Computed values

According to LDA, iron cobalt germanide (Fe2CoGe) (P4/mmm) (remark: doubtful: it includes the strain energy of another functional's geometry) has an energy of mixing from Fe3Ge and Co3Ge in the Pm-3m structure of -13.71 meV/atom.